First-principles data

FeCo8 (I4/mmm), +2% strain applied along the [100] axis | DFT-r2SCAN | near-Fermi-level density of states (DOS, window half-width ≈ 0.2 eV) 0.695 states/eV per atom | spin polarization around the Fermi energy -64.47 % | maximum atom-resolved spin moment 2.830 μB